Task: estimate the PBEsol result for Ge3SnSi2N8 (space group Pm).
Answer: mean separation ⟨d⟩ between silicon and its 4 closest neighbors 1.772 Å and mean separation ⟨d⟩ between tin and its 4 closest neighbors 1.972 Å

Task: estimate the PBEsol result for monoclinic Ge3SiSn2 (space group Cm, no. 8).
Answer: mean separation ⟨d⟩ between silicon and its 4 closest neighbors 2.484 Å and mean separation ⟨d⟩ between germanium and its 4 closest neighbors 2.550 Å

Q: What does PBE give for monoclinic LuO7ScSi2 (space group C2, no. 5)?
A: The mean separation ⟨d⟩ between silicon and its 4 closest neighbors is 1.644 Å.

Task: estimate the LDA result for Si9Ge3N16 (space group P1).
Answer: mean separation ⟨d⟩ between silicon and its 4 closest neighbors 1.730 Å

Task: estimate the LDA result for monoclinic SSeSi (space group Pc, no. 7).
Answer: mean separation ⟨d⟩ between silicon and its 4 closest neighbors 2.205 Å

Task: estimate the PBEsol result for thortveitite-type In2O7Si2.
Answer: mean separation ⟨d⟩ between silicon and its 4 closest neighbors 1.637 Å

Q: What does PBE give for monoclinic ordered Si0.25Ge0.75 (space group Cc, no. 9)?
A: The mean separation ⟨d⟩ between silicon and its 4 closest neighbors is 2.447 Å and the mean separation ⟨d⟩ between germanium and its 4 closest neighbors is 2.496 Å.

Task: estimate the r2SCAN result for orthorhombic ordered Sn0.375Si0.125Ge0.5 (space group Fmm2, no. 42).
Answer: mean separation ⟨d⟩ between silicon and its 4 closest neighbors 2.509 Å